Computed values

Within SevenNet-l3i5 (machine-learned potential), Ca₂Pb₄Se₃S₃ [#10] is found to have a Voigt–Reuss–Hill shear modulus of 25.05 GPa, a Young's modulus (Voigt–Reuss–Hill average) of 64.35 GPa, an isotropic Poisson ratio (VRH) of 0.284, a longitudinal wave speed c_L in a polycrystal of 3.650 km/s, a transverse sound velocity v_t of the polycrystalline aggregate of 2.003 km/s and a Debye characteristic temperature from elastic data of 220.2 K.